| Crystal | Symmetry | System | Functional | Remark | Result |
|---|---|---|---|---|---|
| SrNi3Ge2 | P63/mmc | - | DFT (r2SCAN) | not checked against measurements | Fermi surface area (both spin channels included) 23.1 Å⁻²; ⟨vF⟩ 6.34 ×10⁵ m/s; N(EF) 0.432 states/(eV atom) |
| wurtzite Ga0.75Sc0.25N with In on 2.08% of the cation sites | - | stress-free, one quasi-random Ga35Sc12InN48 cell | DFT (r2SCAN) | not checked against measurements | electromechanical coupling factor kt² 6.3 % |
| polar orthorhombic (Pca21) HfO2 with Be on 6.25% of the cation sites and compensating vacancies on 3.12% of the O sites | - | stress-free, one quasi-random Hf30Be2O62 cell, single domain, axis 1 the long one and 3 along the polarization as counted from fluorite | r2SCAN+rVV10 | not checked against measurements | piezoelectric coefficient e33 -1.17 C/m2; piezoelectric coefficient e31 -1.31 C/m2; piezoelectric coefficient e32 -1.23 C/m2; piezoelectric coefficient e15 -0.01 C/m2; piezoelectric coefficient e24 0.71 C/m2 |
| the gas-phase reaction Zr(SiCl3)Cl3 → ZrCl3 + SiCl3 | - | - | ωB97M(2)//PBE0-D3(BJ) | not checked against measurements | bond dissociation enthalpy at 298 K 237.5 kJ mol⁻¹ |